Q: What does DFT-r2SCAN give for ordered CsPbI₁.₅ClBr₀.₅ (Amm2) (remark: doubtful: the cell and its end members may not have kept one structure)?
A: The ΔE_mix vs. Amm2 Cs₂Pb₂Cl₅Br and Amm2 Cs₂Pb₂I₅Br is 7.645 meV/atom.